Calculated properties

isolated neutral Zr–Bi atom pair, pair energy minus the sum of the isolated-atom energies, lowest state found
functional: scalar-relativistic Hartree-Fock
remark: not checked against measurements; lacks spin-orbit coupling, which matters here
interaction energy (1.8 Å apart): 15.46 eV
interaction energy (2 Å apart): 7.015 eV
interaction energy (2.2 Å apart): 3.008 eV
interaction energy (2.4 Å apart): 1.078 eV

isolated neutral He–Zn atom pair, pair energy minus the sum of the isolated-atom energies, lowest state found
functional: scalar-relativistic Hartree-Fock
remark: not checked against measurements
interaction energy (0.25 Å apart): 789.3 eV
interaction energy (0.3 Å apart): 509.2 eV
interaction energy (0.35 Å apart): 343.9 eV
interaction energy (0.4 Å apart): 242.1 eV
interaction energy (0.45 Å apart): 176.9 eV
interaction energy (0.5 Å apart): 133.1 eV

an isolated pair of neutral Rh and Re atoms, lowest electronic state found, relative to the separate atoms
functional: scalar-relativistic r2SCAN
remark: not checked against measurements
interaction energy (0.4 Å apart): 7624.2 eV
interaction energy (0.45 Å apart): 5281.5 eV
interaction energy (0.5 Å apart): 3727.9 eV
interaction energy (0.6 Å apart): 2003.8 eV
interaction energy (0.7 Å apart): 1144.5 eV
interaction energy (0.8 Å apart): 664.9 eV

an isolated pair of neutral Cs and La atoms, lowest electronic state found, relative to the separate atoms
functional: scalar-relativistic PBE0
remark: not checked against measurements
interaction energy (1.4 Å apart): 90.51 eV
interaction energy (1.5 Å apart): 65.28 eV
interaction energy (1.6 Å apart): 46.49 eV
interaction energy (1.8 Å apart): 23.73 eV
interaction energy (2 Å apart): 11.91 eV
interaction energy (2.2 Å apart): 5.645 eV

isolated neutral Y–Hf atom pair, pair energy minus the sum of the isolated-atom energies, lowest state found
functional: scalar-relativistic PBE0
remark: not checked against measurements; lacks spin-orbit coupling, which matters here
interaction energy (1.1 Å apart): 139.9 eV
interaction energy (1.2 Å apart): 90.03 eV
interaction energy (1.3 Å apart): 58.36 eV
interaction energy (1.4 Å apart): 37.80 eV
interaction energy (1.5 Å apart): 24.14 eV
interaction energy (1.6 Å apart): 15.13 eV

an isolated pair of neutral Ga and Rh atoms, lowest electronic state found, relative to the separate atoms
functional: scalar-relativistic Hartree-Fock
remark: not checked against measurements
interaction energy (1.3 Å apart): 39.82 eV
interaction energy (1.4 Å apart): 24.94 eV
interaction energy (1.5 Å apart): 15.59 eV
interaction energy (1.6 Å apart): 9.749 eV
interaction energy (1.8 Å apart): 3.471 eV
interaction energy (2 Å apart): 1.004 eV

isolated neutral P–Fe atom pair, pair energy minus the sum of the isolated-atom energies, lowest state found
functional: scalar-relativistic PBE0
remark: not checked against measurements
interaction energy (1.8 Å apart): -1.175 eV
interaction energy (2 Å apart): -1.940 eV

isolated neutral As–Au atom pair, pair energy minus the sum of the isolated-atom energies, lowest state found
functional: scalar-relativistic MP2
remark: not checked against measurements
interaction energy (0.5 Å apart): 3108.5 eV
interaction energy (0.6 Å apart): 1630.0 eV
interaction energy (0.7 Å apart): 919.5 eV
interaction energy (0.8 Å apart): 551.3 eV
interaction energy (0.9 Å apart): 342.3 eV
interaction energy (1 Å apart): 214.5 eV

isolated neutral Ga–Pd atom pair, pair energy minus the sum of the isolated-atom energies, lowest state found
functional: scalar-relativistic PBE0
remark: not checked against measurements
interaction energy (0.3 Å apart): 8905.7 eV
interaction energy (0.35 Å apart): 5957.5 eV
interaction energy (0.4 Å apart): 4144.5 eV
interaction energy (0.45 Å apart): 2994.2 eV
interaction energy (0.5 Å apart): 2149.5 eV
interaction energy (0.6 Å apart): 1128.9 eV

an isolated pair of neutral He and Se atoms, lowest electronic state found, relative to the separate atoms
functional: scalar-relativistic CCSD(T)
remark: not checked against measurements
interaction energy (0.3 Å apart): 568.4 eV
interaction energy (0.35 Å apart): 397.3 eV
interaction energy (0.4 Å apart): 289.9 eV
interaction energy (0.45 Å apart): 217.4 eV
interaction energy (0.5 Å apart): 165.2 eV
interaction energy (0.6 Å apart): 96.13 eV

isolated neutral Ne–Pb atom pair, pair energy minus the sum of the isolated-atom energies, lowest state found
functional: scalar-relativistic Hartree-Fock
remark: not checked against measurements; lacks spin-orbit coupling, which matters here
interaction energy (0.9 Å apart): 170.5 eV
interaction energy (1 Å apart): 111.1 eV
interaction energy (1.1 Å apart): 71.21 eV
interaction energy (1.2 Å apart): 45.62 eV
interaction energy (1.3 Å apart): 29.40 eV
interaction energy (1.4 Å apart): 19.13 eV

isolated neutral He–Pb atom pair, pair energy minus the sum of the isolated-atom energies, lowest state found
functional: scalar-relativistic ωB97M-V
remark: not checked against measurements; lacks spin-orbit coupling, which matters here
interaction energy (1.2 Å apart): 12.20 eV
interaction energy (1.3 Å apart): 8.135 eV
interaction energy (1.4 Å apart): 5.457 eV
interaction energy (1.5 Å apart): 3.676 eV
interaction energy (1.6 Å apart): 2.480 eV
interaction energy (1.8 Å apart): 1.120 eV